{"compound": "delta-TaNO", "method": "r2SCAN-L", "energy difference ΔE with respect to the P21/c phase [meV atom⁻¹]": 72.98}